1. MoCo2Ti (I-4m2), at 10 GPa: RPA@r²SCAN ΔH relative to I4/mmm 46.42 meV per atom
2. Sn3SiS4Se4 (P2/m), -0.75% biaxial strain in the (100) plane: rev-vdW-DF2 hole effective mass (harmonic mean over directions) 0.484 mₑ, E_strain 1.245 meV per atom, mean in-plane normal stress in the tension-positive convention -1.088 GPa
3. Hf-Cr-Ir compound HfCrIr6 (P4/mmm): PBEsol+DMFT largest persistent d-electron local moment in the paramagnet 0.693 Bohr magnetons, max. d-shell μ_inst 2.160 Bohr magnetons, ratio of the quasiparticle effective mass to the band mass 1.245
4. Nb-In compound Nb5In11 (P4mm): GGA-PBEsol formation energy 0.07 eV atom⁻¹